A (010)-oriented surface of Hf₂S₃ (No. 12) was studied in r2SCAN, where its surface energy equals 0.77 J m-2.
A (010)-oriented surface of βII-Li₃VO₄ was studied in r2SCAN, where its surface energy equals 0.51 J m-2.
A (201)-oriented surface of LaNiSb₂ (No. 129) (treated as non-magnetic) was studied in r²SCAN+rVV10 (remark: perhaps lowered by a distortion), where its surface energy equals 0.99 J m-2.
Within r2SCAN, a (100)-oriented surface of trirutile ZnSb₂O₆ is found to have a surface energy of 1.33 J m-2.
Within r2SCAN, the (102) surface of LiSrAs (Pnma) is found to have a surface energy of 0.76 J m-2.
A (201̄)-oriented surface of Fe₅Sn (No. 12) was studied in r2SCAN, where its surface energy equals 1.89 J m-2.
A (411)-oriented surface of γ-Cu₅Zn₈ was studied in r2SCAN, where its surface energy equals 1.47 J m-2.
Within r2SCAN, the (40-1) surface of KTa2Te4 (C2/m) is found to have a surface energy of 0.23 J m-2.
A (011̄1)-oriented surface of NaCaLuF₆ (No. 143) was studied in r2SCAN, where its surface energy equals 0.71 J m-2.
A (310)-oriented surface of Rb₃Pt₄Tl₄ (No. 217) was studied in RPBE, where its surface energy equals 0.23 J m-2.
Within r2SCAN, the (001) surface of Y2Pd4Zn3 (Cmce) is found to have a surface energy of 1.38 J m-2.
Within r2SCAN, the (101) surface of HgCd2S3 (Cc) is found to have a surface energy of 0.39 J m-2.